First-principles data

compound	space group	case	method	remark	result
Fe3Co4Pt3Ni2	Pm	Al substituting for Ni (13-fold site), 1 in 6	DFT (r2SCAN)	-	DOS near E$_{F}$ (about ±0.4 eV) 0.642 states/eV per atom; electron spin polarization in an energy window around E$_{F}$ -59.68 %; net spin magnetization integrated over the cell 56 μB; highest spin moment of any atom 3.110 μB
SrCaCu2P2	P-3m1	-	DFT (r2SCAN)	-	formation energy per atom -0.98 eV/atom
HfNAt	Pmmn	sheet, 2 layers	rVV10	-	CBM depth below vacuum 3.97 eV
LiO2	Pa-3	-	hybrid DFT (HSE06)	-	DOS near E$_{F}$ (about ±0.4 eV) 0.879 states/eV per atom
ordered PbS$_{0.625}$Se$_{0.375}$	P-1, triclinic	neutral point defect $\mathrm{Pb_{Se}}$ (site 2 of 2), 32 atoms per supercell, pure elements as reference	DFT-PBEsol	doubtful	formation energy E$_{f}$ 2.79 eV
(10-10) Y$_{3}$Pd$_{2}$Sn$_{3}$ surface	P-62m, hexagonal	19.6 Å thick film	vdW-DF2	doubtful: it includes the strain energy of another functional's geometry	specific surface energy 0.92 J/m2
(100) AuAl$_{8}$ surface	I4/mmm, tetragonal	8.5 Å thick film	LDA (VWN)	doubtful: it includes the strain energy of another functional's geometry	specific surface energy 1.17 J/m2
Mg$_{2}$NiAg	Fm-3m, cubic	-	DFT (r2SCAN)	-	lattice parameter a 6.330 Å; volumetric mass density 5.635 g/cc; average nearest-neighbor distance 2.741 Å; shortest nearest-neighbor distance 2.741 Å
Ti$_{2}$AlC	R3m, rhombohedral	point defect $\mathrm{Zr_{Ti}}$ (site 1 of 2), 1 of 14 replaced	DFT (r2SCAN)	-	lattice parameter a 3.071 Å; lattice parameter c 20.75 Å; ⟨d⟩ from the doped site to its 3 NNs 2.230 Å; relative change in mean atomic volume 1.873 %
(001) NiBiSe surface	P2$_{1}$3, cubic	12.3 Å thick film	DFT (LDA)	-	calculated band gap 0.00 eV
YPt$_{3}$P	I4mm, tetragonal	-	PET-OMAD-S (machine-learned potential)	-	compression modulus 178 GPa
ordered Tl$_{2}$Cd$_{0.5}$Hg$_{0.5}$Se$_{2}$	P2/m, monoclinic	-	PET-MAD-S 1.6 (machine-learned potential)	-	formation energy per atom -0.40 eV/atom
Zr$_{2}$TiAu	P4/mmm, tetragonal	neutral point defect $\mathrm{V_{Zr}}$, 32 atoms per supercell	SG4	-	DOS near E$_{F}$ (about ±0.4 eV) 0.902 states/eV per atom
AgCu4Bi	F-43m	Pd substituting for Cu, 1 in 16	MS0	doubtful: it includes the strain energy of another functional's geometry	energy of substitution -0.44 eV
In3S4	Fd-3m	Ni substituting for In (4-fold site), 8.33% Ni	PBEsol+SOC	-	DOS near E$_{F}$ (about ±0.4 eV) 0.198 states/eV per atom
Cu$_{2}$HgGeSe$_{2}$Te$_{2}$	C2, monoclinic	point defect $\mathrm{Cl_{Te}}$, 1 of 8 replaced	DFT-PBEsol	-	DOS near E$_{F}$ (about ±0.4 eV) 0.293 states/eV per atom
Au5Ag4Ge	P4/mmm	-	SevenNet-l3i5 (machine-learned potential)	-	V/N 18.2 Å³ per atom
LaY$_{2}$Fe$_{9}$	R-3m, rhombohedral	neutral point defect $\mathrm{V_{Fe}}$ (site 1 of 3), 36 atoms per supercell	HISS	-	DOS near E$_{F}$ (about ±0.4 eV) 0.415 states/eV per atom; electron spin polarization in an energy window around E$_{F}$ -32.83 %; net spin magnetization integrated over the cell 59.33 μB; highest spin moment of any atom 2.917 μB
Pt5CdP	P4/mmm	neutral Cd-on-P antisite, 28-atom cell, from the pure elements	DFT-PBEsol	-	formation energy E$_{f}$ 3.92 eV
ordered BaMg$_{2}$Sn$_{1.5}$Ge$_{0.5}$	C222, orthorhombic	point defect $\mathrm{Cd_{Mg}}$ (site 3 of 3), 1 of 12 replaced	hybrid DFT (HSE06)	-	energy of substitution 0.20 eV
NbAu$_{3}$	P4/mmm, tetragonal	point defect $\mathrm{Ag_{Au}}$ (next to 8 Au and 4 Nb), 1 of 24 replaced	DFT-PBEsol	-	energy of substitution 0.38 eV
(001) NbPtSi surface	Pnma, orthorhombic	7.4 Å thick film	hybrid DFT (HSE06)	-	DOS near E$_{F}$ (about ±0.2 eV) 0.442 states/eV per atom
RbKNaSb	P-3m1	(10-10) surface, 4.9 Å film	hybrid DFT (HSE06)	-	calculated band gap 0.56 eV
(010) BaCuBiSe$_{3}$ surface	P2$_{1}$/m, monoclinic	6.2 Å thick film	DFT-PBEsol	-	specific surface energy 0.55 J/m2
MgBeGe2P4	C2	-	TASK	-	median energy of optical transitions 5.464 eV
(110) Zr$_{5}$AgIn$_{4}$ surface	P4/mmm, tetragonal	8.8 Å thick film	DFT-PBEsol	-	work function Φ 3.93 eV
La2Pd3Zn4Al	P-4m2	neutral Zn vacancy (site 2 of 3), 30-atom cell, from the pure elements	PET-MAD-S 1.6 (machine-learned potential)	-	formation energy E$_{f}$ 1.16 eV
VSn2	P6222	-	DFT-PBEsol	-	compression modulus 107 GPa
Ag$_{2}$SnSb	P2$_{1}$/m, monoclinic	-	r2SCAN+SOC	-	DOS near E$_{F}$ (about ±0.4 eV) 0.351 states/eV per atom
PtS	P42/m	Ag substituting for Pt (site 2 of 3), 1 in 16	r2SCAN+rVV10	-	energy of substitution 1.05 eV
(11-20) NiCuAl$_{3}$ surface	R3m, rhombohedral	4.2 Å thick film	DFT-PBEsol	-	specific surface energy 1.58 J/m2
RbSb	P21/c	S substituting for Sb (8-fold site), 1 in 16	PET-OMat-S (machine-learned potential)	-	energy of substitution -0.63 eV